DFT results

A Si atom (in H3O3Si; bonded to 2 H and O, and to O of the surface) of the adsorbed product of the step O-SiH3* + O3 → O-SiH2(OOOH)* (earlier: SiH3(NiPr2) binds at O-H and loses NiPr2 as HNiPr2) on α-cristobalite SiO2(101) slab with single (Q3) silanols at a coverage of 4.9 nm⁻² (coverage 0.61 per nm²) was studied in HSE06 ΔSCF on r2SCAN+rVV10 geometries (remark: not checked against measurements; the product may have lower forms), where its Si 2p3/2 core-level shift with respect to gaseous SiH3(NiPr2) (its Si bound to 3 H and N) equals 1.45 eV.